Calculated properties

Formula  Symmetry  Case  Theory  Remark  Result
(101̄1)-oriented Li₂TeF₆ surface  P3̄1m  thickness t = 9.6 Å  TASK  -  ionization potential 7.2 eV
(112̄0)-oriented Zr₂Nb₂C₃ surface  R3̄m  thickness t = 8.0 Å  DFT-PBEsol  -  surface energy 3.0 J/m²
(010)-oriented La₆NSe₃S₂ surface  C2/m  thickness t = 18.4 Å  DFT-PBEsol  -  work function 2.7 eV
(101̄0)-oriented BaSr surface  P3̄m1  thickness t = 11.0 Å  hybrid DFT (HSE06)  doubtful  density of states within about 0.2 eV of the Fermi level 1.318 states/eV per atom
Mo2V2S7Se  P1  Bi substituting for Mo (next to 5 S and 1 Se), 1 in 4  GAM  -  density of states within about 0.4 eV of the Fermi level 0.525 states/eV per atom
Li₃RhH₄  Cmcm  V_H⁰ center (site 2 of 2), 48-atom cell, μi = μi(pure element)  vdW-DF  doubtful: it includes the strain energy of another functional's geometry  defect formation energy 1.5 eV
In₃Al₂N₃As₂  Cm  Liᵢ⁰ center, 30-atom cell, μi = μi(pure element)  GAM  doubtful: it includes the strain energy of another functional's geometry  defect formation energy 0.9 eV
CuGe₂As₃  Cc  Si_Ge center (site 1 of 2), substituted fraction x = 1/12  r2SCAN+D3(BJ)-ATM  -  substitution energy -0.1 eV
epsilon-indium(II) selenide  -  Re_In center (site 1 of 2), 6.25% Re doping  vdW-DF-cx  doubtful  net spin moment of the cell 0.001 μB; largest spin moment on one atom 0.001 μB
FeB4  Pnnm  (010) surface, 10.5 Å film  DFT (r2SCAN)  doubtful: it includes the strain energy of another functional's geometry  surface energy 3.7 J/m²
Ce2Ni2Sn  Immm  -  DFT (LDA)  -  density of states within about 0.2 eV of the Fermi level 2.323 states/eV per atom; spin polarisation near the Fermi level 11.68 %; largest spin moment on one atom 0.114 μB
AgSn4Sb5  I4/mmm  neutral Sn-on-Ag antisite, 50-atom cell, from the pure elements  vdW-DF  doubtful: it includes the strain energy of another functional's geometry  defect formation energy -0.2 eV
BaAgZn₂  R3̄m  -  rev-vdW-DF2  -  density of states within about 0.2 eV of the Fermi level 0.692 states/eV per atom; mean Fermi velocity 5.054 10⁵ m/s
(110)-oriented Ra₂TlTaO₆ surface  Fm3̄m  thickness t = 9.0 Å  DFT-PBEsol  doubtful: the cell isn't fully relaxed  surface energy 1.1 J/m²
VW₂GeSi₅  I4mm  -  PET-OMat-S (machine-learned potential)  without LO-TO splitting  top optical phonon 405 cm⁻¹
AuCu2Zn  I-4m2  -  OFR2  doubtful: it includes the strain energy of another functional's geometry  energy of formation -0.1 eV per atom